First-principles data

Compound & System & Functional & Remark & Result \\
\hline
HfO$_{2}$(-111) (monoclinic, hydroxylated, terminal OH 2.3/nm², bridging OH 2.3/nm²) & reaction O-H* + RuO4 → O-RuO3(OH)*, cell footprint 1.31 nm², gas pressure set to 10 Pa & transition-state theory on ωB97M-V//r2SCAN+rVV10 & r2SCAN+rVV10 missed its lab check on sticking probabilities; a lower path may exist; its electronic state is in doubt; the adsorbed and transition states count from slightly different forms of the surface; the reference surface relaxed to a lower form; the surface rearranged as it relaxed & activation energy of the reaction from the adsorbed state, from the local Arrhenius slope at 250 °C 1.22 eV; common logarithm of the forward reaction rate coefficient (per second, from the adsorbed state) at 250 °C 1.4; log10 of the forward rate per site in s⁻¹ at 250 °C, ignoring the reverse reaction -2.3 \\
a-SiO$_{2}$ with an OH site density of 4.1 sites/nm² & reaction Ir(MeCp)(chd) → Ir(MeCp)* + chd (Ir(MeCp)(chd) = (1,3-cyclohexadiene)(methylcyclopentadienyl)iridium), 1.45 nm² surface unit cell & HSE06-D3(BJ)//r2SCAN+rVV10 & not checked against measurements; one patch of a glass that a learned potential made; the slab has a lower form & overall energy change of reaction from isolated reactants to isolated products 3.25 eV; net reaction energy with reactants and products at infinite separation and the surface annealed 2.79 eV \\
TiN(111), with a full layer of O in the places of the next N, and H on one O in three & reaction O-H* + Ru(PhEt)(Et-chd) → O-Ru(PhEt)(Et-chd·H)* (Ru(PhEt)(Et-chd) = (1-ethyl-1,4-cyclohexadiene)(ethylbenzene)ruthenium), 0.93 nm² cell & RPBE//r2SCAN+rVV10 & not checked against measurements & reaction energy to the adsorbed products, relative to the separated reactants 1.91 eV \\
bare Ru(0001) slab & HfCl4 adsorbed on a full inhibitor layer of octylphosphonic acid (bound by OctPO3H2 → PC8H18O3* + ½ H2; 5.7 per nm²), cell footprint 1.57 nm², gas pressure set to 10 Pa & transition-state theory on rev-vdW-DF2//r2SCAN+rVV10 & not checked against measurements; with estimated vibrations & log10(θ) at adsorption-desorption equilibrium for the intact molecule, 250 °C, reactions ignored -10.4 \\
θ-TaN(0001) with a complete NH layer occupying the sites of the next N layer & reaction N-H* + Ru(EtCp)2 → N-Ru(EtCp)* + EtCpH (Ru(EtCp)2 = bis(ethylcyclopentadienyl)ruthenium), cell footprint 0.89 nm², gas pressure set to 10 Pa & transition-state theory on rev-vdW-DF2//r2SCAN+rVV10 & this method missed its lab check on sticking probabilities; a structure isn't fully relaxed; crowded by its periodic images; its electronic state is in doubt & activation energy of the reaction from the adsorbed state, from the local Arrhenius slope at 250 °C 3.23 eV; common logarithm of the forward reaction rate coefficient (per second, from the adsorbed state) at 250 °C -17.3; lg(k$_{rev}$/s⁻¹), T = 250 °C -2.0; log10 of the reactive sticking coefficient at 250 °C -27.3 \\
bare Cu(111) slab & HfCl4 adsorbed on a full inhibitor layer of thiophene (bound by thiophene → C4H3S* + ½ H2; 4.7 per nm²), 1.48 nm² surface unit cell & transition-state theory on r2SCAN+rVV10 & not checked against measurements; with estimated vibrations & Arrhenius E$_{a}$ for molecular desorption at 250 °C 0.48 eV; log10(A$_{des}$ / s⁻¹) for molecular desorption at 250 °C 16.8; log10 of the first-order rate constant for molecular desorption in s⁻¹ at 150 °C 11.1; log10 of the first-order rate constant for molecular desorption in s⁻¹ at 250 °C 12.2; log10 of the first-order rate constant for molecular desorption in s⁻¹ at 350 °C 12.9 \\
bare W(110) slab & reaction HfCp2Cl2 → C10H9Cl2Hf* + H* (by C-H scission; HfCp2Cl2 = dichlorobis(cyclopentadienyl)hafnium) at a full inhibitor layer of aniline (bound by aniline → C6H6N* + ½ H2; 2.7 per nm²), less one molecule per cell,, cell footprint 1.48 nm², gas pressure set to 10 Pa & transition-state theory on r2SCAN+rVV10 & not checked against measurements; assumes that the H is carried off; with estimated vibrations & log10 of the net rate per site in s⁻¹ at 150 °C, ignoring competing reactions 4.1; log10 of the net rate per site in s⁻¹ at 250 °C, ignoring competing reactions 4.1; log10 of the net rate per site in s⁻¹ at 350 °C, ignoring competing reactions 4.0 \\